Gd-Co-Pb compound GdCoPb₅ (space group P4/mmm, No. 123) by PET-OMat-S (machine-learned potential) => second-order elastic constant C44 2.17 GPa, ν_VRH 0.428, speed of sound (longitudinal, polycrystalline) 2.297 km/s, transverse wave speed c_T in a polycrystalline solid 0.815 km/s, θ_D from the mean sound velocity 91.92 K
Cu-Pt-Al compound CuPtAl₁₂ (space group R3̄, No. 148) by EAM (force field) => second-order elastic constant C44 35.10 GPa, ν_VRH 0.285, speed of sound (longitudinal, polycrystalline) 5.378 km/s, transverse wave speed c_T in a polycrystalline solid 2.948 km/s, θ_D from the mean sound velocity 389.4 K
BaMgAg2P2O8 (space group P-3) by SevenNet-0 (machine-learned potential) => second-order elastic constant C44 31.82 GPa, ν_VRH 0.319, speed of sound (longitudinal, polycrystalline) 4.989 km/s, transverse wave speed c_T in a polycrystalline solid 2.572 km/s, θ_D from the mean sound velocity 363.4 K
BaMgAg₂Ta₂O₈ (space group P3̄, No. 147) by SevenNet-0 (machine-learned potential) => second-order elastic constant C44 21.12 GPa, ν_VRH 0.393, speed of sound (longitudinal, polycrystalline) 3.798 km/s, transverse wave speed c_T in a polycrystalline solid 1.595 km/s, θ_D from the mean sound velocity 216.0 K